## TlPO<sub>3</sub> (space group P2<sub>1</sub>/c)
r2SCAN results
gap slope with pressure: 19.7 meV/GPa
calculated gap slope with log volume: -0.56 eV
calculated least direct gap slope with log volume: -0.27 eV
hydrostatic bulk modulus: 28.3 GPa

## CrCoH (space group Pmma)
r2SCAN results
unscreened plasma energy of free electrons: 2.70 eV
lowest plasmon: 16.80 eV
sunlight absorbed by an opaque piece: 40 %
daylight through a 10 nm film: 12 %
mean interband ε2 from 800 to 2500 nm: 36